DFT results

According to r2SCAN+U, tetragonal Cu2CoCl4 in I-42m, No. 121 has a mean atomic volume of 21.5 Å³/atom.
At the r2SCAN meta-GGA level, Ag4InGa in Cmcm shows a mean atomic volume of 18.1 Å³/atom.
At the r2SCAN meta-GGA level, trigonal Ba3Bi2ScO9 in P-3m1, No. 164 shows a mean atomic volume of 15.4 Å³/atom.
At the r2SCAN meta-GGA level, orthorhombic Hf3AlC in Cmcm, No. 63 shows a mean atomic volume of 17.3 Å³/atom.
According to r2SCAN+rVV10, CaAg4Cl6 in Cm has a mean atomic volume of 22.8 Å³/atom.
According to r2SCAN meta-GGA, orthorhombic Zr2Ir5Al in Pbam, No. 55 has a mean atomic volume of 15.6 Å³/atom.
According to r2SCAN meta-GGA, trigonal LiAcBe2H8 in P-3, No. 147 has a mean atomic volume of 10.4 Å³/atom.
At the r2SCAN+rVV10 level, La10As3Se7 in C2/m shows a mean atomic volume of 28.5 Å³/atom.
At the r2SCAN meta-GGA level, tetragonal BaY4Au5 in P4/mmm, No. 123 shows a mean atomic volume of 24.5 Å³/atom.
According to r2SCAN meta-GGA, tetragonal SrCaCu2F8 in I-4, No. 82 has a mean atomic volume of 13.5 Å³/atom.
At the r2SCAN meta-GGA level, monoclinic K3Pr2HoO6 in C2/m, No. 12 shows a mean atomic volume of 17.4 Å³/atom.
At the r2SCAN meta-GGA level, hexagonal Ba4Ga5 in P6_3/mmc, No. 194 shows a mean atomic volume of 30.5 Å³/atom.
At the r2SCAN+rVV10 level, SbOSe in C2 shows a mean atomic volume of 21.2 Å³/atom.
According to r2SCAN meta-GGA, tetragonal Y2Pt3GaGe4 in P-4m2, No. 115 has a mean atomic volume of 18.4 Å³/atom.
According to r2SCAN meta-GGA, monoclinic ScMn2Pd8 in C2/m, No. 12 has a mean atomic volume of 15.2 Å³/atom.
According to r2SCAN meta-GGA, rhombohedral Sc4IrZn2Al in R-3m, No. 166 has a mean atomic volume of 18.1 Å³/atom.